Calculated properties

r2SCAN run on Pd2Si (P-62m), added Ru atom, having taken the site of one Pd, which it pushed off finished: q_Bader(Ru) = -0.62 e, local magnetic moment on Ru = 0 Bohr magnetons, V_rel = 17.3 Å3, closest Ru-Si contact = 2.34 Å, closest Ru-Pd contact = 2.90 Å
r2SCAN run on an extra Ru atom in amorphous HfSiO4, charge 0, mean over cells (remark: a learned potential made the glass; a saddle is unconfirmed) finished: Ru Bader charge, transition-state configuration of migration = 0.36 e, total magnetisation at the diffusion saddle point = 1.3 Bohr magnetons
r2SCAN on r2SCAN+rVV10 geometries run on adsorbate-free Ru (0001) facet, surface Ru atom (bonded to 9 Ru, and to O and C of the adsorbate; level with the adsorbate-free surface's top heavy atom; one of 3 alike) beside intact adsorbed Cr(CO)6, θ = 0.99 nm⁻² (remark: at best metastable, as a reacted form is lower) finished: ground-state partial charge on Ru from Bader analysis = 0.20 e, atoms-in-molecules (AIM) charge on Ru with the core vacancy present and its charge counted = -0.12 e
r2SCAN run on excess Ru atom in non-crystalline SrTiO3, total charge +2, sample mean over the set of cells (remark: a learned potential made the glass) finished: Bader charge on the ruthenium (Ru) atom before migration = 1.08 e, total spin moment at the initial state (IS) of the hop = 1 Bohr magnetons, nearest-neighbor distance of Ru in the initial state of migration = 2.00 Å, lattice strain energy of the amorphous network before the migration jump = 3.13 eV